Calculations on FeGa7(BAs4O16)(AsO4)5 (C2) with r2SCAN yield a volume of 13.4 Å^3/atom.

Calculations on Li₆MgTe₄ (P4₂/nmc) with r2SCAN yield an electron effective mass for density of states calculations of 0.74 m_e, a DOS effective mass m_d* for holes of 2.74 m_e, an averaged hole mass from the r2SCAN meta-GGA of 1.00 m_e, a minimum interband spacing to the next-higher band over near-edge electron states of 0.00 eV, a lightest principal electron mass of 0.37 m_e and a m*_e along the heaviest axis of 0.40 m_e.